| formula | symmetry | case | theory | remark | result |
|---|---|---|---|---|---|
| Rh | - | (0001)-oriented film, thickness of about 13 Å, with substitution of the outermost Rh by Ni | EV93 | - | magnetization M 0.43 μB per atom |
| triclinic B2TeSeS2 | P-1, No. 2 | - | PET-MAD-S 1.6+D3(BJ) (machine-learned potential) | - | volume 25.3 Å^3/atom |
| rhombohedral In3AlAs2Sb2 | R3m, No. 160 | substitutional magnesium impurity at the indium site (next to 4 Sb), x_Mg = 8.33% | LDA | - | calculated energy of the lowest unoccupied state relative to the highest occupied state 0.000 eV |
| orthorhombic ordered Ba0.5Ca0.5Au5 | Pmmm, No. 47 | neutral gold vacancy (site 2 of 5), 24-atom supercell, referenced to the pure elements | mBEEF | doubtful: it includes the strain energy of another functional's geometry | E_f 0.80 eV |
| β-PbO2 | - | substitutional lutetium impurity at the lead site, x_Lu = 25% | r2SCAN | - | total spin magnetic moment of the cell 1 Bohr magnetons; maximum local spin moment 0.199 Bohr magnetons |
| orthorhombic CuMnSnSe4 | Imma, No. 74 | neutral copper vacancy, cell size N_atoms = 28 | PBEsol | - | average outward movement of the atoms coordinating the defect site 0.014 angstrom; maximum change in position of a host atom 0.060 angstrom |
| Os2SiGe | P21 | - | PBEsol | - | Voigt–Reuss–Hill shear modulus 78.65 GPa; VRH Young's modulus 210.7 GPa; highest zone-center phonon frequency of the computed cell 465.0 1/cm; median energy of optical excitations 2.483 eV; mixing energy relative to OsGe and OsSi in the P213 structure 12.42 meV per atom; polycrystalline Poisson's ratio ν (Hill average) 0.340 |
| tetragonal Nb3Ag2 | I4/mmm, No. 139 | (110) facet, thickness t = 9.5 Å | r²SCAN+D3(BJ) | - | electron work function 4.48 eV |
| trigonal Zr3SeTe5 | P3m1, No. 156 | neutral zirconium vacancy (site 3 of 3), 36-atom supercell, referenced to the pure elements | MACE-MPA-0 (machine-learned potential) | doubtful: it includes the strain energy of another functional's geometry | E_f 4.77 eV |
| monoclinic Cd4HgSeTe4 | Cm, No. 8 | - | r2SCAN | - | direction-averaged hole mass m_h (harmonic mean) 0.169 m₀ |
| Sc4ZrPd5 | P4/mmm | (101) surface, 9.5 Å film | r2SCAN | - | electron work function 3.65 eV |
| trigonal In4PAsSb2 | P3m1, No. 156 | - | PBEsol | - | C44 18.83 GPa; polycrystalline Poisson's ratio ν (Hill average) 0.306; calculated Vickers hardness (empirical relation) 3.337 GPa; polycrystalline longitudinal elastic wave velocity v_l 3.793 km/s; v_t (polycrystal) 2.006 km/s; Debye characteristic temperature from elastic data 213.5 K |
| orthorhombic In2AlSb3 | Cmc21, No. 36 | substitutional zinc impurity at the aluminum site, 1 of 4 replaced | r2SCAN | doubtful: it includes the strain energy of another functional's geometry | substitution energy E_sub 0.06 eV |
| tetragonal Zr5Te4 | I4/m, No. 87 | substitutional iron impurity at the zirconium site (12-fold site), 1 of 15 replaced | PBEsol+DMFT | - | maximum long-time d-shell magnetic moment in the paramagnetic phase 2.365 Bohr magnetons; max. instantaneous d moment 2.592 Bohr magnetons |
| tetragonal V5B2C | I4/mcm, No. 140 | - | PBEsol | - | C33 476.1 GPa; C44 209.9 GPa; polycrystalline Poisson's ratio ν (Hill average) 0.202 |
| tetragonal VSnO4 | I41md, No. 109 | (110) facet, thickness t = 13.9 Å | HSE03 | - | electron work function 6.38 eV |
| trigonal Sc2Ir3Zn | P-3m1, No. 164 | (10-10) facet, thickness t = 11.5 Å | PET-OMat-S (machine-learned potential) | - | surface energy 1.93 J/m^2 |
| monoclinic Ge8S3Se3Te2 | Cm, No. 8 | free-standing 2D crystal, 2-layer | r²SCAN+rVV10 | doubtful | CBM depth below vacuum 3.57 eV |
| rhombohedral Sc4IrCoNi2 | R-3m, No. 166 | substitutional hafnium impurity at the scandium site (8-fold site), 1 of 16 replaced | PBEsol | - | electronic density of states near the Fermi level (within about 0.4 eV) 0.641 states/eV per atom |
| orthorhombic ZrMoSi | Pnma, No. 62 | (001) facet, thickness t = 12.3 Å | PBEsol | - | electron work function 4.18 eV |
| monoclinic Al2B4SbPAs4 | Cm, No. 8 | - | r2SCAN | - | calculated Vickers hardness (empirical relation) 12.11 GPa; polycrystalline longitudinal elastic wave velocity v_l 6.866 km/s; v_t (polycrystal) 4.221 km/s; Debye characteristic temperature from elastic data 540.5 K |
| monoclinic Zr3TaPt2Ge4 | Cm, No. 8 | - | HSE06 | - | volume 17.5 Å^3/atom |
| Ga5PAs3Sb | Imm2 | (010) surface, 4.0 Å film | r2SCAN | - | surface energy 0.55 J/m^2 |
| trigonal MgRh2Zn3Si2 | P3m1, No. 156 | substitutional arsenic impurity at the silicon site (site 1 of 2), 1 of 8 replaced | PBEsol | - | electronic density of states near the Fermi level (within about 0.4 eV) 0.197 states/eV per atom |